DFT results

1. Cu at the (11-24)[1-100] symmetric tilt grain boundary in hcp Ru, substituting for Ru, 1.55 solute atoms per nm²: PBEsol + Landauer transport (remark: the same calculation in r2SCAN missed its lab check on pure metals' clean boundaries; may not be converged) ΔRA relative to the clean boundary -0.054 fΩ m², specific resistance 0.687 fΩ m², R̄ 54.7 %, area-normalized Landauer conductance 0.7957 ×10¹⁵ S/m²
2. Ge adatom defect in free-standing monolayer WS$_{2}$ (2H phase): r2SCAN+rVV10 + SOC (remark: such values missed their lab check) (+/2+) thermodynamic transition level above the valence band edge -0.42 eV, (+/2+) thermodynamic transition level below the conduction band edge 2.13 eV, vacuum-aligned ε(+2/+1) -6.14 eV, (0/+) thermodynamic transition level above the valence band edge 0.50 eV, donor ionization energy (0/+) 1.21 eV, vacuum-aligned ε(+1/0) -5.22 eV
3. SiI$_{3}$N(C(CH$_{3}$)(NCH$_{3}$))(CH$_{3}$)* → SiI$_{2}$N(C(CH$_{3}$)(NCH$_{3}$))(CH$_{3}$)* + I* on Si-terminated RhSi(011) (MnP-type, b < a < c): RPBE//rev-vdW-DF2 apparent activation energy relative to the gas-phase reactant 0.53 eV
4. the reaction AlF2I* → AlFI* + F* on Al/Ir-terminated IrAl(110): RPBE//rev-vdW-DF2 (remark: this method puts whole depositions too far uphill; a pose with a barely broken bond is lower) surface reaction energy ΔE, each adsorbate in its own cell 0.83 eV
5. trigonal lithium metaniobate, Al interstitial defect: DD-RSH-CAM (remark: a lower state may be missing; the guest may have taken a host atom's site; this method missed its lab check) (2+/3+) thermodynamic transition level above the valence band edge 5.01 eV, (2+/3+) thermodynamic transition level below the conduction band edge 1.28 eV, (+/2+) thermodynamic transition level above the valence band edge 5.80 eV, (+/2+) thermodynamic transition level below the conduction band edge 0.49 eV
6. clean W(110) surface, Mo atom (in C5MoO5; bonded to 5 C, and to 4 W of the surface) of the adsorbed product of the step Mo(CO)6 → Mo(CO)5* + CO*, coverage 0.88 per nm²: r2SCAN ΔSCF on r2SCAN+rVV10 geometries (remark: its lab check passed, but had no case like this; its calibration, in a metal, may not carry over; the product may have lower forms; less sure for a transition metal in a compound) Fermi-referenced Mo 3d5/2 XPS binding energy calibrated to a single measured peak 227.62 eV
7. reaction CHCHCHCCH* → CHCHCCH* + CH* on Si-terminated IrSi(011) (axes b < a < c): rev-vdW-DF2 (remark: this method missed its lab check) reaction barrier measured from the adsorbed reactant 1.48 eV
8. Ti (titanium) (P6$_{3}$/mmc), O interstitial defect, under 1 bar of O2, if no compound forms: RPBE on rescaled r2SCAN geometries (remark: the same calculation in r2SCAN missed its lab check on heats of solution; beyond the dilute limit, so only a formal value) log10 of the oxygen solubility (atoms per host atom) at 100 °C 63.7, log10 of the oxygen solubility (atoms per host atom) at 400 °C 33.2, log10 of the oxygen solubility (atoms per host atom) at 800 °C 19.1
9. CHOH_ad → CH_ad + OH_ad on ZrSi$_{2}$(021) (Si-term., c < a < b): rev-vdW-DF2 (remark: this method missed its lab check) reaction barrier measured from the adsorbed reactant 0.84 eV
10. the gas-phase reaction HfI4 + cyclo[NHSiH2NHSiH2] → Hf(NHSiH2NHSiH2I)I3, second reactant: a molecular model of a silazane ring of two Si; surface modeled: silicon nitride: PBE0-D3(BJ)//ωB97X-D3(BJ) (remark: not checked against measurements; a structure keeps a stray imaginary mode) ΔH‡ (298 K, singlet path, vs. separated reactants) -23.8 kJ mol⁻¹
11. (001)-oriented polar orthorhombic Hf$_{0.5}$Zr$_{0.5}$O$_{2}$ (space group Pca2_1) between short-circuited titanium-terminated TiN(111) electrodes, 8 cation planes thick, ordered alloy, rock-salt TiN strained to fit the film, abrupt single-domain model, polarization counted from cubic fluorite, with 1/2 F added for each outermost cation at its top interface: TASK on r2SCAN+rVV10 geometries (remark: not checked against measurements; sensitive to spin) difference in electron barrier height averaged over both contacts (upward minus downward polarisation) 0.39 eV
12. gas-phase DEA reaction GeCl$_{2}$(OH) + e⁻ → GeCl(OH) + Cl⁻: B2GP-PLYP-D3(BJ)//ωB97X-D3(BJ) (remark: not checked against measurements) thermochemical threshold E$_{th}$(0 K) -1.72 eV